Calculated properties

r²SCAN molecular dynamics run on bare buckled-dimer Si(100)-p(2×2) + Cl (1.7 nm⁻²), recoil ejection of Cl from the surface, outermost Cl atom with 1 Cl-Si bond to the surface, recoil along the outward surface normal, 1.18 nm² cell, 0 K (remark: not checked against measurements) finished: estimated residual outward kinetic energy of Cl after escape, for a recoil energy of 5.063 eV = 0.06 eV, estimated residual outward kinetic energy of Cl after escape, for a recoil energy of 6.027 eV = 1.33 eV
r²SCAN molecular dynamics run on TiN (100) (bare starting surface, added chlorine coverage 11.2 nm⁻²), recoil ejection of Cl from the surface, outermost Cl atom with 1 Cl-Ti bond to the surface, recoil along the outward surface normal, 0.71 nm² cell, 0 K (remark: not checked against measurements) finished: estimated residual outward kinetic energy of Cl after escape, for a recoil energy of 3.494 eV = 0.17 eV, estimated residual outward kinetic energy of Cl after escape, for a recoil energy of 5.201 eV = 1.79 eV